First-principles data

According to r2SCAN+rVV10, phenanthrene (C14H10) (remark: doubtful) has a me* of 3.06 m_0.